At the rev-vdW-DF2 level, cyclo[C(CH₃)(NCH₃)N(CH₃)SiH]* → cyclo[C(CH₃)(NCH₃)N(CH₃)Si]* + H* on Ni(111) (remark: this method missed its lab check; no saddle was found on the path) shows a barrier along the proposed path, relative to the adsorbed reactant of 0.00 eV.

At the rev-vdW-DF2 level, gaseous Fe(C6H8P)(C5H5) (C6H8P has SMILES PCc1cc[cH-]c1) (from the crystal with space group P21/c, 4 formula units per primitive cell) shows a permanent electric dipole moment (μ) of 1.03 D, a harmonic wavenumber of the lowest-frequency vibrational mode of 34 cm⁻¹ and a mean distance between bonded iron and carbon atoms of 2.034 Å.

At the RPBE at r2SCAN's lattice level, Al on Si's site next to interstitial O in 4H-SiC [P63mc] (4H polytype, charge 0, Cs symmetry, local vibrational mode: the 2nd highest of 2, mostly of atoms other than the defect's O) (remark: may lie within the host's longitudinal optical band) shows a harmonic wavenumber ν̃ of 992 cm⁻¹.

According to LAK on r2SCAN geometries, an O atom (bonded to 2 In and 2 Ga; 3.22 Å from the defect) at an O vacancy holding one H (charge +1; as H on metal; the missing O was bonded to 2 In and 1 Ga; nearest metals Ga at 1.9 Å, In at 2.3 Å, In at 2.6 Å, In at 3.2 Å and In at 3.4 Å) in a-In-Ga-O (cation ratio In:Ga = 2:1) (remark: such values missed their lab check; a learned potential made the glass) has a nuclear quadrupole coupling constant C_Q of ¹⁷O of -2.18 MHz.